crystal; space group; case; theory; remark; surface formation energy [J/m²]
SrCa2In2Ge; Cmcm, #63; (010) face, film thickness 5.8 Å; HSE06; doubtful: it includes the strain energy of another functional's geometry; 0.4
ordered Ga0.4Al0.6; R-3m, #166; (10-11) face, film thickness 7.5 Å; PET-OMat-S (machine-learned potential); -; 0.6
PdZn5; Amm2, #38; (110) face, film thickness 3.5 Å; PBEsol; -; 1.1
SrPd2Ga; P63/mmc, #194; (10-10) face, film thickness 11.3 Å; r²SCAN; -; 1.2
CaCuBi; Pnma; (010) surface, 6.9 Å film; r²SCAN; doubtful; 0.8
SrZnCl4; I41/a, #88; (001) face, film thickness 10.7 Å; PBEsol; -; 0.2
Cs2CaCl2I2; I4/mmm, #139; (100) face, film thickness 10.8 Å; HSE03; doubtful: it includes the strain energy of another functional's geometry; 0.2
Fe4Ni5; Immm, #71; (010) face, film thickness 13.2 Å; r²SCAN; doubtful: a label or description may not fit the structure that was computed; 2.6
BaCaAs2; P-6m2; (11-20) surface, 7.1 Å film; PET-OMAD-S (machine-learned potential); doubtful: the cells may differ in a second way, such as a distortion that only some of them made, so their differences needn't come from the stated change; 0.7
ordered Mg0.25Cd0.25Zn0.5Te; R3m, #160; (11-20) face, film thickness 6.6 Å; LDA; doubtful: it includes the strain energy of another functional's geometry; 0.5
Fe3As; P63/mmc, #194; (10-10) face, film thickness 8.7 Å; HSE06; doubtful: it includes the strain energy of another functional's geometry; 0.6
Hf2Zr3N4; P-3m1, #164; (10-11) face, film thickness 8.2 Å; r2SCAN+SOC; doubtful: it includes the strain energy of another functional's geometry; 2.2